Computed values

Formula & Method & Remark & Clamped-ion inverse interface capacitance [m²/F] & EOT increase with ions held fixed [angstrom] \\
\hline
strontium fluoride (110) [Fm-3m] on a tantalum(110) [Im-3m] substrate & r²SCAN+rVV10 & an idealized interface; this method failed its lab check & -1.9 & -0.7 \\
Zr3GeO8(101) [I-42m] on a 1L tungsten diselenide substrate & r²SCAN+rVV10 & an idealized interface; this method failed its lab check & 9.1 & 3.2 \\
zirconia(001) [P42/nmc] on a copper(100) [Fm-3m] substrate & r²SCAN+rVV10 & an idealized interface; this method failed its lab check & -0.2 & -0.1 \\
yttrium orthosilicate (20-1) [C2/c] on a cobalt disilicide (111) [Fm-3m] substrate & r²SCAN+rVV10 & an idealized interface; this method failed its lab check & 1.3 & 0.5 \\
SiC2N4(111) [Pn-3m] (distorted by relaxation) on a titanium aluminide (101) [P4/mmm] substrate & r²SCAN+rVV10 & an idealized interface; this method failed its lab check & -4.0 & -1.4 \\
amorphous GeO2 on Ge(001), slab 2 of 3 & r²SCAN+rVV10 & an idealized interface; not checked against measurements & 2.4 & 0.8 \\
hafnium silicate (101) [I41/amd] on a cobalt disilicide (110) [Fm-3m] substrate & r²SCAN+rVV10 & an idealized interface; this method failed its lab check & 1.6 & 0.6 \\
Pca21 ZrO2(100) on Fm-3m TaC(100) & r²SCAN+rVV10 & an idealized interface; this method failed its lab check & -0.5 & -0.2 \\
P21/c La2SiO5(010) on Im-3m W(100) & r²SCAN+rVV10 & an idealized interface; this method failed its lab check & -3.0 & -1.1 \\
lanthanum oxybromide (001) [P4/nmm] on a nickel(110) [Fm-3m] substrate & r²SCAN+rVV10 & an idealized interface; this method failed its lab check & -1.5 & -0.5 \\
tantalum pentoxide (100) [C2/c] on an iridium(111) [Fm-3m] substrate & r²SCAN+rVV10 & an idealized interface; this method failed its lab check & -0.9 & -0.3 \\
Pm-3m LaAlO3(110) on Fm-3m TaC(100) & r²SCAN+rVV10 & an idealized interface; this method failed its lab check & 0.2 & 0.1 \\
strontium titanate (100) [Pm-3m] on a tungsten mononitride (10-10) [P-6m2] substrate & r²SCAN+rVV10 & carriers leaked into the film; an idealized interface; this method failed its lab check & 2.1 & 0.7 \\
P63mc AlN(10-10) on Pnma NiSi(011) & r²SCAN+rVV10 & an idealized interface; this method failed its lab check & -0.4 & -0.1 \\
lanthanum oxyorthosilicate (010) [P21/c] on a ruthenium(0001) [P63/mmc] substrate & r²SCAN+rVV10 & an idealized interface; this method failed its lab check & 0.9 & 0.3 \\
epitaxial strontium titanate on a germanium(001) substrate, with 0 added O atoms & r²SCAN+rVV10 & an idealized interface; not checked against measurements & 9.7 & 3.4 \\